Simulation summary

formula	space group	case	functional	remark	result	lab value
LaCuGe	P-6m2	-	r2SCAN	-	density 6.905 g/cm³; mean distance to the nearest neighbour 2.712 Å; lattice constant a 4.239 Å; lattice constant c 4.251 Å; mean distance from the La site to its 12 nearest neighbours 3.241 Å	-
CsRbLi4Cl6	No. 12	-	PET-MAD-S 1.6 (machine-learned potential)	-	formation energy -2.14 eV/atom	-
YAlF6	Fm-3m	+1.5% biaxial strain in the (001) plane	r2SCAN	-	volume 16.1 Å³/atom	-
RbK3Na2P2	No. 156	-	HSE06	-	density 2.049 g/cm³; mean distance to the nearest neighbour 3.229 Å; lattice constant a 5.232 Å; lattice constant c 10.62 Å; mean distance from the P site to its 3 nearest neighbours 3.021 Å	-
Ta2W3Mo2	No. 166	-	BEEF-vdW	-	formation energy -0.12 eV/atom	-
Ti3C2Ge MAX phase	-	-	PBEsol	-	resistivity from phonons at 300 K (in the basal plane) 13.87 μΩ cm; resistivity from phonons at 300 K (along c) 19.26 μΩ cm; electron-phonon coupling constant λ 0.245; electrons' mean free path at 300 K 11.08 nm	resistivity = 28 μΩ cm (312 MAX phase, 300 K)
ordered Ga0.4Al0.6N	No. 160	at 4 GPa	r2SCAN	-	lowest optical phonon at the zone centre (negative if imaginary) 97.84 cm⁻¹; mean lattice thermal conductivity at 300 K 146.3 W/(m K); lattice thermal conductivity across the c axis at 300 K 177.5 W/(m K); mean lattice thermal conductivity at 300 K with a single isotope of each element 157.8 W/(m K)	-
Hf2TiPt9	P-3m1	-	PET-OMAD-S (machine-learned potential)	without LO-TO splitting	highest zone-center phonon 208 cm-1	-
YCuSnSeS2	No. 9	-	r2SCAN	-	mean electronic relative permittivity 8.768; long-wavelength refractive index (mean over directions) 2.961	-
SiGe4C	No. 156	at 6 GPa	AM05+SOC	-	density of states within about 0.2 eV of the Fermi level 0.098 states/eV per atom	-
cubic indium(III) nitride	-	(110) biaxial strain, ε = -4.5%	PBEsol+D3(BJ)	-	lowest optical phonon at the zone centre (negative if imaginary) 486.8 cm⁻¹	-
AuRhSe2	No. 166	-	HSE06	-	formation energy -0.50 eV/atom	-